DFT results

amorphous In-Zn oxide (In:Zn = 1:5), In atom (bonded to 5 O; 2.79 Å from the defect) at interstitial H (charge -1; as H on metal; nearest metals In at 1.8 Å, Zn at 2.7 Å, In at 2.8 Å, Zn at 2.9 Å and Zn at 2.9 Å) / r²SCAN (remark: not checked against measurements; a learned potential made the glass; usually not the lowest form at this charge; includes a lasting rearrangement of the glass; without the cell's charged background, about 0.2 eV higher per unit of positive charge; with the core hole its sign may differ) / ΔE$_{B}$(In 1s, initial state) with respect to the pristine-film In average: 0.13 eV / defect-induced initial-state shift in the In 1s binding energy of the same atom: -0.07 eV
amorphous In-Ga-Zn-O (In:Ga:Zn = 3:1:1), In atom (bonded to 5 O and 1 H; to 6 O without the defect; 1.85 Å from the defect) at an O vacancy with one H 4.0 Å away (charge -1; as H on metal; the missing O was bonded to 2 In and 2 Zn; the metals nearest to the vacant site are Ga at 1.6 Å, In at 1.6 Å, Zn at 2.1 Å, Ga at 3.2 Å and Zn at 3.4 Å) / r²SCAN (remark: not checked against measurements; a learned potential made the glass; it may ionize in a larger cell; metals trap two of the electrons, and in HSE06 such forms are almost never as stable as charge +1; without the cell's charged background, about 0.2 eV higher per unit of positive charge; with the core hole its sign may differ) / ΔE$_{B}$(In 1s, initial state) with respect to the pristine-film In average: -0.15 eV / defect-induced initial-state shift in the In 1s binding energy of the same atom: -0.14 eV
amorphous In-Ga-Zn-O (In:Ga:Zn = 2:1:1), In atom (with a share of the trapped electrons; neighbours O at 2.13, 2.19, 2.20, 2.27 and 2.37 Å; nearest metal In at 2.87 Å; 1.84 Å from the defect) at an O vacancy with one H 2.6 Å away (charge -1; as H on metal; the missing O was bonded to 3 In; the metals nearest to the vacant site are In at 1.7 Å, In at 1.8 Å, In at 2.3 Å, In at 3.1 Å and Ga at 3.4 Å) / r²SCAN (remark: not checked against measurements; a learned potential made the glass; it may ionize in a larger cell; metals trap two of the electrons, and in HSE06 such forms are almost never as stable as charge +1; without the cell's charged background, about 0.2 eV higher per unit of positive charge; with the core hole its sign may differ) / ΔE$_{B}$(In 1s, initial state) with respect to the pristine-film In average: -0.22 eV / defect-induced initial-state shift in the In 1s binding energy of the same atom: 0.52 eV
amorphous indium gallium oxide with an atomic In:Ga ratio of 2:1, In atom (bonded to 5 O; 3.40 Å from the defect) at an O vacancy holding one H (charge +1; as H on metal; the missing O was bonded to 2 In and 1 Ga; nearest metals Ga at 2.0 Å, In at 2.1 Å, In at 2.2 Å, In at 3.4 Å and In at 3.6 Å) / r²SCAN (remark: not checked against measurements; a learned potential made the glass; includes a lasting rearrangement of the glass; without the cell's charged background, about 0.2 eV higher per unit of positive charge; with the core hole its sign may differ) / ΔE$_{B}$(In 1s, initial state) with respect to the pristine-film In average: -0.12 eV / defect-induced initial-state shift in the In 1s binding energy of the same atom: -0.10 eV
amorphous In-Zn oxide (In:Zn = 5:1), In atom (with a share of the trapped electrons; neighbours O at 2.11, 2.14, 2.19 and 2.27 Å; nearest metal In at 2.87 Å; 4.05 Å from the defect) at interstitial H (charge -1; as a hydroxyl; nearest metals Zn at 2.5 Å, Zn at 2.6 Å, In at 2.7 Å, In at 2.7 Å and In at 2.8 Å) / r²SCAN (remark: not checked against measurements; a learned potential made the glass; it may ionize in a larger cell; metals trap two of the electrons, and in HSE06 such forms are almost never as stable as charge +1; without the cell's charged background, about 0.2 eV higher per unit of positive charge; with the core hole its sign may differ) / ΔE$_{B}$(In 1s, initial state) with respect to the pristine-film In average: 0.23 eV / defect-induced initial-state shift in the In 1s binding energy of the same atom: 0.40 eV
amorphous indium zinc oxide with an atomic In:Zn ratio of 1:2, In atom (bonded to 6 O; 2.65 Å from the defect) at interstitial H (charge +1; as a hydroxyl; nearest metals Zn at 2.3 Å, Zn at 2.5 Å, In at 2.7 Å, In at 2.7 Å and In at 2.7 Å) / r²SCAN (remark: not checked against measurements; a learned potential made the glass; without the cell's charged background, about 0.2 eV higher per unit of positive charge; with the core hole its sign may differ) / ΔE$_{B}$(In 1s, initial state) with respect to the pristine-film In average: 0.00 eV / defect-induced initial-state shift in the In 1s binding energy of the same atom: 0.19 eV
amorphous In-Ga-Zn-O (In:Ga:Zn = 10:1:1), In atom (bonded to 5 O; to 6 O without the defect; 2.38 Å from the defect) at an O vacancy with one H 2.5 Å away (charge -1; as H on metal; the missing O was bonded to 3 In and 1 Ga; the metals nearest to the vacant site are Ga at 1.6 Å, In at 2.1 Å, In at 2.2 Å, In at 2.4 Å and In at 3.6 Å) / r²SCAN (remark: not checked against measurements; a learned potential made the glass; the structure isn't a minimum in HSE06; metals trap two of the electrons, and in HSE06 such forms are almost never as stable as charge +1; without the cell's charged background, about 0.2 eV higher per unit of positive charge; with the core hole its sign may differ) / ΔE$_{B}$(In 1s, initial state) with respect to the pristine-film In average: 0.03 eV / defect-induced initial-state shift in the In 1s binding energy of the same atom: 0.24 eV
amorphous In-Ga-Zn oxide (In:Ga:Zn = 1:3:2), In atom (bonded to 5 O; 3.11 Å from the defect) at interstitial H (charge +1; as a hydroxyl; nearest metals Zn at 2.3 Å, In at 2.6 Å, Ga at 2.8 Å, Zn at 2.9 Å and Ga at 2.9 Å) / r²SCAN (remark: not checked against measurements; a learned potential made the glass; includes a lasting rearrangement of the glass; without the cell's charged background, about 0.2 eV higher per unit of positive charge; with the core hole its sign may differ) / ΔE$_{B}$(In 1s, initial state) with respect to the pristine-film In average: 0.24 eV / defect-induced initial-state shift in the In 1s binding energy of the same atom: -0.01 eV
amorphous In-Ga-Zn oxide (In:Ga:Zn = 4:1:1), In atom (bonded to 5 O; 3.00 Å from the defect) at an O vacancy with one H 3.7 Å away (charge -1; as H on metal; the missing O was bonded to 4 In; the metals nearest to the vacant site are Ga at 1.7 Å, In at 1.7 Å, In at 1.8 Å, In at 3.2 Å and Zn at 3.6 Å) / r²SCAN (remark: not checked against measurements; a learned potential made the glass; it may ionize in a larger cell; metals trap two of the electrons, and in HSE06 such forms are almost never as stable as charge +1; without the cell's charged background, about 0.2 eV higher per unit of positive charge; with the core hole its sign may differ) / ΔE$_{B}$(In 1s, initial state) with respect to the pristine-film In average: 0.15 eV / defect-induced initial-state shift in the In 1s binding energy of the same atom: -0.24 eV
amorphous In-Ga-Zn-O (In:Ga:Zn = 5:1:6), In atom (bonded to 6 O; 3.74 Å from the defect) at an O vacancy (charge +2; the missing O was bonded to 1 In and 3 Zn; nearest metals Zn at 2.2 Å, In at 2.3 Å, Zn at 2.3 Å, Zn at 2.9 Å and Zn at 3.7 Å) / r²SCAN (remark: not checked against measurements; a learned potential made the glass; includes a lasting rearrangement of the glass; without the cell's charged background, about 0.2 eV higher per unit of positive charge; with the core hole its sign may differ) / ΔE$_{B}$(In 1s, initial state) with respect to the pristine-film In average: 0.31 eV / defect-induced initial-state shift in the In 1s binding energy of the same atom: 0.15 eV
amorphous indium zinc oxide with an atomic In:Zn ratio of 2:1, In atom (bonded to 5 O and 1 H; to 6 O without the defect; 1.94 Å from the defect) at an O vacancy holding two H (charge +2; as one H on metal and a hydroxyl; the missing O was bonded to 4 In; nearest metals In at 1.9 Å, In at 2.0 Å, In at 2.4 Å, In at 2.6 Å and In at 3.3 Å) / r²SCAN (remark: not checked against measurements; a learned potential made the glass; includes a lasting rearrangement of the glass; without the cell's charged background, about 0.2 eV higher per unit of positive charge; with the core hole its sign may differ) / ΔE$_{B}$(In 1s, initial state) with respect to the pristine-film In average: 0.03 eV / defect-induced initial-state shift in the In 1s binding energy of the same atom: 0.79 eV
amorphous indium zinc oxide with an atomic In:Zn ratio of 1:3, In atom (bonded to 5 O; 3.54 Å from the defect) at an O vacancy with one H 3.0 Å away (charge -1; as H on metal; the missing O was bonded to 1 In and 3 Zn; the metals nearest to the vacant site are Zn at 1.4 Å, Zn at 1.5 Å, In at 2.1 Å, Zn at 2.5 Å and Zn at 3.2 Å) / r²SCAN (remark: not checked against measurements; a learned potential made the glass; it may ionize in a larger cell; metals trap two of the electrons, and in HSE06 such forms are almost never as stable as charge +1; without the cell's charged background, about 0.2 eV higher per unit of positive charge; with the core hole its sign may differ) / ΔE$_{B}$(In 1s, initial state) with respect to the pristine-film In average: -0.41 eV / defect-induced initial-state shift in the In 1s binding energy of the same atom: -0.06 eV
amorphous In-Zn oxide (In:Zn = 1:1), In atom (neighbours O at 2.04, 2.08, 2.09 and 2.16 Å; nearest metal Zn at 3.06 Å; 2.76 Å from the defect) at interstitial H (charge +1; as a hydroxyl; nearest metals In at 2.6 Å, In at 2.6 Å, In at 2.8 Å, Zn at 2.9 Å and Zn at 3.1 Å) / r²SCAN (remark: not checked against measurements; a learned potential made the glass; without the cell's charged background, about 0.2 eV higher per unit of positive charge; with the core hole its sign may differ) / ΔE$_{B}$(In 1s, initial state) with respect to the pristine-film In average: 0.45 eV / defect-induced initial-state shift in the In 1s binding energy of the same atom: 0.34 eV
amorphous In-Ga-Zn-O (In:Ga:Zn = 5:1:3), In atom (with a share of the trapped electrons; neighbours O at 2.17, 2.20, 2.34, 2.41 and 2.56 Å; nearest metal In at 3.03 Å; 1.94 Å from the defect) at an O vacancy (charge 0; the missing O was bonded to 2 In, 1 Ga and 1 Zn; nearest metals In at 1.7 Å, In at 1.9 Å, Zn at 2.6 Å, Ga at 3.2 Å and Ga at 3.3 Å) / r²SCAN (remark: not checked against measurements; a learned potential made the glass; with the core hole its sign may differ) / ΔE$_{B}$(In 1s, initial state) with respect to the pristine-film In average: 0.50 eV / defect-induced initial-state shift in the In 1s binding energy of the same atom: 0.05 eV
low-density amorphous structure of InGaZnO$_{4}$ at 5.24 grams per cubic centimetre, In atom (bonded to 6 O; 3.63 Å from the defect) at an O vacancy holding two H (charge 0; as two H on metals; the missing O was bonded to 1 In, 1 Ga and 1 Zn; nearest metals Ga at 1.7 Å, Zn at 2.0 Å, In at 2.6 Å, Zn at 3.0 Å and In at 3.6 Å) / r²SCAN (remark: not checked against measurements; a learned potential made the glass; includes a lasting rearrangement of the glass; with the core hole its sign may differ) / ΔE$_{B}$(In 1s, initial state) with respect to the pristine-film In average: -0.01 eV / defect-induced initial-state shift in the In 1s binding energy of the same atom: 0.21 eV
amorphous In-Ga-Zn-O (In:Ga:Zn = 3:2:1), In atom (bonded to 6 O; 3.15 Å from the defect) at interstitial H (charge +1; as a hydroxyl; nearest metals Ga at 2.4 Å, In at 2.6 Å, Ga at 2.7 Å, Ga at 2.7 Å and In at 3.2 Å) / r²SCAN (remark: not checked against measurements; a learned potential made the glass; without the cell's charged background, about 0.2 eV higher per unit of positive charge; with the core hole its sign may differ) / ΔE$_{B}$(In 1s, initial state) with respect to the pristine-film In average: 0.05 eV / defect-induced initial-state shift in the In 1s binding energy of the same atom: 0.08 eV